DFT results

ordered In0.5Al1.5O3 (#8) / PBE / lattice constant a: 12.40 Å / lattice constant b: 3.069 Å / lattice constant c: 5.863 Å / density: 4.451 g/cm³ / mean distance to the nearest neighbour: 1.833 Å / mean distance from In to its 6 nearest neighbours: 2.162 Å
WNbS3Te (#156), As substituting for S (site 3 of 3), As doping level: 16.7% / PBE+D3(BJ) / lattice constant a: 3.277 Å / lattice constant c: 12.49 Å / mean distance from the doped site to its 3 nearest neighbours: 2.581 Å / change in volume per atom: 0.835 %